Computed values

V2Na2OSe2 (I4/mmm, #139)
functional: r²SCAN+rVV10
mass density: 4.39 g/cm³
E_hull (compound itself excluded from the hull): -4 meV atom⁻¹
cohesive energy: 4.41 eV per atom

Ba3Ir2O9 (R-3m)
functional: GGA-PBE
largest atomic magnetic moment: 0.79 μB
magnetization: 0.00 T
ferromagnetic stabilization energy relative to the lowest competing magnetic order: -117 meV per magnetic atom

Gd2AsI2 (P-3m1)
functional: r²SCAN+rVV10
volume per atom: 32.3 Å³/atom

BeCu2Sc (Fm-3m, #225)
functional: r²SCAN
theoretical energy band gap: 0.00 eV